## an O vacancy near the interface of amorphous Al2O3 on bixbyite In2O3(001), 4.0 Å into the amorphous Al2O3 from interface 1, at a site bonded to 3 Al
HISS results
remark: one site in one model; one charge is only metastable; the same calculation in HSE06 missed its lab check
+1/0 ionization level above the VBM of bixbyite In2O3: 3.74 eV